[HSE06] ordered Ge0.125Si0.875 [No. 160]: magnetic moment = 0.00 μB/atom
[r²SCAN+U] NiFeO(PO4) [Pnma]: formation energy = -2.00 eV/atom